Computed values

Q: What does r2SCAN give for HfNiZn2 (space group Cmcm)?
A: The real part ε_1 of the complex permittivity for 633 nm light is -1.0 and the ε″(633 nm) is 20.

Q: What does r2SCAN give for InIrFeZr (space group F4̄3m)?
A: The average net Bader charge per Zr atom is 1.56 e, the average net Bader charge per Fe atom is -0.07 e, the average net Bader charge per Ir atom is -1.76 e and the average net Bader charge per In atom is 0.27 e.

Q: What does r2SCAN+rVV10 give for Cu₂SrK₂Cl₆ (space group C2/m)?
A: The energy above the convex hull is 74 meV per atom, the E_coh is 3.61 eV/atom and the density is 2.78 g/cm³.

Task: estimate the r2SCAN result for NiAs-type TiSe (space group P6₃/mmc).
Answer: site-averaged Ti spin moment (incl. induced contributions) 1.23 μ_B

Task: estimate the r2SCAN result for Ra2CePtO6 (space group Fm-3m).
Answer: Ce 5d electron count per atom (filled states) 1.7, DOS-weighted average of E − E_VBM over occupied Ce 5d states -3.51 eV, Ce 4f electron count per atom (filled states) 1.0, DOS-weighted average of E − E_VBM over occupied Ce 4f states -1.91 eV, Pt 5d electron count per atom (filled states) 7.6 and DOS-weighted average of E − E_VBM over occupied Pt 5d states -3.55 eV

Task: estimate the HSE06 result for ReCeBa₂O₆ (space group C2/m).
Answer: max. abs. magnetic moment per Re atom (within atomic spheres) 1.36 μ_B

Task: estimate the r2SCAN result for Fe₂MnB₄ (space group Immm).
Answer: formation energy per atom -0.27 eV/atom

Task: estimate the r2SCAN+U result for Np2O4F (space group C2/m).
Answer: net spin moment 0.00 Bohr magnetons per atom

Task: estimate the r2SCAN result for Sr2PtZn7 (space group P-4m2).
Answer: maximum ρλ over the transport axes 22.3 ×10⁻¹⁶ Ω m²

Q: What does r2SCAN give for Ga₃Zn₃Hf₂ (space group Pmmm)?
A: The R(450 nm) is 57 %, the R(550 nm) is 55 %, the R(633 nm) is 52 % and the R(650 nm) is 51 %.

Task: estimate the r2SCAN result for Hf3Ni2RhGa3 (space group P-62m).
Answer: volume per atom 15.7 Å3/atom

Task: estimate the r2SCAN result for Al₁₆Fe₃Zr₄ (space group P4/mmm).
Answer: calculated E_gap 0.00 eV

Task: estimate the r2SCAN+rVV10 result for C10H13ClN3O3P (space group P-1).
Answer: minimum C–Cl interatomic distance 1.73 Å

Q: What does r2SCAN give for Sn₂IrRuSr (space group P4/nmm) (remark: metallic, and in good metals electrons carry most of the heat)?
A: The Pugh ratio (K/G) is 3.78, the longitudinal speed of sound is 3.99 km s⁻¹, the S-wave velocity V_S is 1.77 km s⁻¹, the average sound velocity is 1.99 km s⁻¹, the T_D is 211 K and the theoretical minimum κ_L is 0.53 W/mK.

Task: estimate the r2SCAN result for SrLiC₃O₃N₃ (space group C2/c).
Answer: elastic modulus c11 150 GPa, elastic modulus c12 57.2 GPa, elastic modulus c13 36.6 GPa, elastic modulus c22 179 GPa, elastic modulus c23 25.4 GPa and elastic modulus c33 74.3 GPa

Task: estimate the r2SCAN result for AlIrRuMn (space group F4̄3m).
Answer: volume per atom 13.4 Å3/atom

Task: estimate the r2SCAN result for Pd₂LaGeP (space group I4mm).
Answer: size of the Ge NMR quadrupolar coupling C_Q 30.1 MHz, highest zero-field quadrupole resonance frequency of the Ge nuclei 5.02 MHz, P-site V_zz 4.30 ×10²¹ V/m² and EFG asymmetry (P) 0.00

Q: What does r2SCAN give for CsAuTl (space group P21/c)?
A: The formation energy per atom is -0.24 eV/atom.

Task: estimate the r2SCAN result for Ga₅Pd₅Ca₂ (space group Pmmm).
Answer: Fermi-level DOS projected onto Ca 3d orbitals (per eV per Ca atom) 0.28, Fermi-level DOS projected onto Pd 4d orbitals (per eV per Pd atom) 0.23, Fermi-level DOS projected onto Ga 4s orbitals (per eV per Ga atom) 0.040 and Fermi-level DOS projected onto Ga 4p orbitals (per eV per Ga atom) 0.43

Task: estimate the HSE06 result for CoK₂F₆ (space group Fm3̄m).
Answer: calculated E_gap 3.82 eV

Q: What does r2SCAN give for Tl₂PbCuN₆O₁₂ (space group Fmmm)?
A: The effective mass of holes in the c direction is 0.58 m0, the effective hole mass parallel to b is 4.3 m0 and the hole effective mass along the a axis is 8.6 m0.

Q: What does r2SCAN+rVV10 give for CsTlCdBr4 (space group P21/m)?
A: The average electron effective mass is 1.40 m0.

Q: What does r2SCAN give for In₃Pd₄Sc (space group I4/mmm)?
A: The bulk modulus K is 133 GPa.

Task: estimate the r2SCAN result for Au6Zn (space group R-3m).
Answer: plasma energy ħω_p 8.67 eV, root-mean-square Fermi velocity 13.4 ×10⁵ m/s, ρ_0 × λ 8.91 ×10⁻¹⁶ Ω m², minimum unscreened plasma frequency 8.34 eV, ω_p,max 8.83 eV and electrical resistivity times electron mean free path (ρ·λ) for transport along the best axis 8.61 ×10⁻¹⁶ Ω m²